Calculated properties

[PBE+D3] Au3AgIn in P3m1: formation energy = -0.03 eV per atom
[SevenNet-0 (machine-learned potential)] wurtzite BeSe in P63mc: formation energy = -0.81 eV per atom
[PET-OMat-S (machine-learned potential)] orthorhombic In₄PBiSb₂ in No. 25: formation energy = -0.07 eV per atom
[DFT (PBE)] orthorhombic LuNiIn₂Al₂ in No. 63: formation energy = -0.26 eV per atom